First-principles data

When LaFeCoP2 (I-4m2) is calculated with r2SCAN meta-GGA, the distance between the nearest cobalt and phosphorus atoms is 2.19 angstrom, the distance between the nearest iron and phosphorus atoms is 2.19 angstrom and the distance between the nearest lanthanum and phosphorus atoms is 3.14 angstrom.
When Zn5GaAl6 intermetallic (C2/m, monoclinic) is calculated with r2SCAN meta-GGA, the distance between the nearest zinc and aluminum atoms is 2.74 angstrom and the distance between the nearest gallium and aluminum atoms is 2.78 angstrom.
When GaSbTe3 (P21/m) is calculated with r2SCAN+rVV10, the distance between the nearest gallium and tellurium atoms is 2.58 angstrom and the distance between the nearest antimony and tellurium atoms is 2.88 angstrom.
We ran r2SCAN meta-GGA on gadolinium molybdate (Pba2, orthorhombic) and found that its distance between the nearest molybdenum and oxygen atoms is 1.75 angstrom and its distance between the nearest gadolinium and oxygen atoms is 2.26 angstrom.
When Sr2Zn5Al3 intermetallic (P-4m2, tetragonal) is calculated with r2SCAN meta-GGA, the Zn–Zn nearest-neighbor distance is 2.55 angstrom, the distance between the nearest zinc and aluminum atoms is 2.58 angstrom, the Al–Al nearest-neighbor distance is 2.65 angstrom and the distance between the nearest strontium and aluminum atoms is 3.36 angstrom.
We ran r2SCAN meta-GGA on the gold gallium antimonide Au4Ga3Sb3 (P3m1, trigonal) and found that its distance between the nearest gold and gallium atoms is 2.58 angstrom and its distance between the nearest gold and antimony atoms is 2.74 angstrom.
When the radium cadmium ruthenium oxide Ra2CdRuO6 (Fm-3m, cubic) is calculated with r2SCAN meta-GGA, the distance between the nearest ruthenium and oxygen atoms is 1.92 angstrom, the distance between the nearest cadmium and oxygen atoms is 2.27 angstrom and the distance between the nearest radium and oxygen atoms is 2.97 angstrom.
When the calcium palladium gold nitride Ca6Pd2AuN (P2_1/c, monoclinic) is calculated with r2SCAN meta-GGA, the distance between the nearest calcium and nitrogen atoms is 2.40 angstrom, the distance between the nearest calcium and palladium atoms is 2.90 angstrom and the distance between the nearest calcium and gold atoms is 2.92 angstrom.
We ran r2SCAN meta-GGA on RhPdCuSn intermetallic (F-43m, cubic) and found that its distance between the nearest palladium and copper atoms is 2.69 angstrom and its distance between the nearest rhodium and tin atoms is 2.69 angstrom.
When Li2BiPuO6 (R-3) is calculated with r2SCAN meta-GGA, the distance between the nearest lithium and oxygen atoms is 1.98 angstrom, the distance between the nearest plutonium and oxygen atoms is 2.00 angstrom and the distance between the nearest bismuth and oxygen atoms is 2.33 angstrom.
When La3Bi7 intermetallic (Cmmm, orthorhombic) is calculated with r2SCAN+rVV10, the distance between the nearest lanthanum and bismuth atoms is 3.39 angstrom and the Bi–Bi nearest-neighbor distance is 3.41 angstrom.
When La2Pd2Al3 intermetallic (C2/m, monoclinic) is calculated with r2SCAN meta-GGA, the distance between the nearest palladium and aluminum atoms is 2.52 angstrom and the distance between the nearest lanthanum and palladium atoms is 3.09 angstrom.